First-principles data

We ran PBEsol on CaCuF6 (space group R-3) (+1.6% biaxial strain in the (0001) plane) and found that its net magnetic moment is 0.12 μB per atom.
When orthorhombic InAl3P3As (space group Pmm2) is calculated with PBEsol, the volume is 22.2 Å³ per atom.
When rhombohedral B4N2PAs (space group R3m) (+2.4% [11-20] uniaxial strain) is calculated with GFN1-xTB (tight binding) (remark: doubtful: the gap is so narrow that the bands may be crossed or inverted), the computed band gap is 0.12 eV.
We ran PBEsol on orthorhombic FeAu5 (space group Cmmm) (using the PdAu5 cell parameters) and found that its lowest optical phonon at the zone centre (negative if imaginary) is 63.36 cm⁻¹.